Computed values

crystal, symmetry, system, functional, remark, result
AlCd2Ti3, P4mm, -, r2SCAN, -, G 47 GPa; E-modulus 122 GPa
AlGeTe, R-3m, -, vdW-DF3-opt2, -, heat of formation -0.26 eV atom⁻¹
Zn7Fe40Ti, Cm, (001) surface plane, RPBE, -, energy of carbon adsorption with the revised Perdew–Burke–Ernzerhof (RPBE) functional 3.19 eV; energy of oxygen adsorption with the revised Perdew–Burke–Ernzerhof (RPBE) functional -0.77 eV; carbon adsorption energy minus oxygen adsorption energy calculated with the RPBE functional 3.96 eV
BiSiAsO6, P312, (11-22) surface plane, r2SCAN, -, ionization energy 6.94 eV
Eu6ClF13, P21/c, He interstitial, r2SCAN, -, E_b of one added He atom -0.30 eV; volume change on inserting one He atom 1.5 Å3; change in total magnetic moment of the cell on adding one He atom 0.00 μ_B
Be4SrO5, Pmn21, -, HSE06, -, theoretical E_g^dir 4.97 eV
Au4Cu6Pd2Y, Immm, (001) surface plane, RPBE, -, energy of oxygen adsorption with the revised Perdew–Burke–Ernzerhof (RPBE) functional 0.30 eV; CO adsorption energy (RPBE) -0.98 eV; ΔE_O* − ΔE_CO* from RPBE 1.28 eV
cuprous oxide, Cccm, (111) surface plane, r2SCAN+U+rVV10, may be polar, surface energy per unit area 1.11 J m-2
Fe3Si4O12H2, P1, -, r2SCAN+U+rVV10, -, bulk modulus B 71 GPa
Tc2TaZr, Fm-3m, (110) surface plane, r2SCAN, -, surface energy per unit area 2.73 J m-2
Sn6SiO8, F-43m, -, HSE06, -, theoretical energy band gap 2.20 eV
AuScO2, P63/mmc, -, HSE06, -, theoretical E_g^dir 3.01 eV; theoretical E_g^SOC 2.75 eV; theoretical density 8.22 g/cm³; signed distance to the hull of all other phases (positive above) 18 meV/atom
La2Po3, R-3m, -, r2SCAN, -, net magnetic moment μ 0.00 μ_B/atom
Rb4NaVWO4F8, Cm, (100) surface, r2SCAN+rVV10, -, surface energy per unit area 0.28 J m-2
S4O11, P1, -, HSE06, -, theoretical energy band gap 4.47 eV
Ta16PtCa7O48, I4/mmm, (112) surface plane, r2SCAN, -, surface energy per unit area 1.28 J m-2